gaseous TaCl3(NMe2), name: trichloro(dimethylamido)tantalum | binary-encounter-Bethe (BEB) theory on Hartree-Fock orbitals with an ωB97M-V threshold (remark: not checked against measurements; Hartree-Fock's electronic state may differ from DFT's) | electron-impact ionization rate coefficient (Maxwellian electrons, kT = 2 eV): 6.1e-16 m³/s | electron-impact ionization rate coefficient (Maxwellian electrons, kT = 3 eV): 4.2e-15 m³/s | electron-impact ionization rate coefficient (Maxwellian electrons, kT = 5 eV): 2.6e-14 m³/s | electron-impact ionization rate coefficient (Maxwellian electrons, kT = 10 eV): 1.4e-13 m³/s
gaseous SnMe3(SiCl3), name: trimethyl(trichlorosilyl)tin | binary-encounter-Bethe (BEB) theory on Hartree-Fock orbitals with an ωB97M-V threshold (remark: not checked against measurements) | electron-impact ionization rate coefficient (Maxwellian electrons, kT = 2 eV): 4.9e-16 m³/s | electron-impact ionization rate coefficient (Maxwellian electrons, kT = 3 eV): 4.3e-15 m³/s | electron-impact ionization rate coefficient (Maxwellian electrons, kT = 5 eV): 3e-14 m³/s | electron-impact ionization rate coefficient (Maxwellian electrons, kT = 10 eV): 1.7e-13 m³/s
gaseous MeCH=NH, name: ethanimine | binary-encounter-Bethe (BEB) theory on Hartree-Fock orbitals with an ωB97M-V threshold (remark: not checked against measurements) | electron-impact ionization rate coefficient (Maxwellian electrons, kT = 2 eV): 1.3e-16 m³/s | electron-impact ionization rate coefficient (Maxwellian electrons, kT = 3 eV): 1.2e-15 m³/s | electron-impact ionization rate coefficient (Maxwellian electrons, kT = 5 eV): 8.1e-15 m³/s | electron-impact ionization rate coefficient (Maxwellian electrons, kT = 10 eV): 4.5e-14 m³/s
gaseous Pd(OH)2, name: dihydroxopalladium | binary-encounter-Bethe (BEB) theory on Hartree-Fock orbitals with an ωB97M-V threshold (remark: not checked against measurements; its ionization threshold is unsure; Hartree-Fock's electronic state may differ from DFT's) | electron-impact ionization rate coefficient (Maxwellian electrons, kT = 2 eV): 1e-16 m³/s | electron-impact ionization rate coefficient (Maxwellian electrons, kT = 3 eV): 1e-15 m³/s | electron-impact ionization rate coefficient (Maxwellian electrons, kT = 5 eV): 7.8e-15 m³/s | electron-impact ionization rate coefficient (Maxwellian electrons, kT = 10 eV): 4.6e-14 m³/s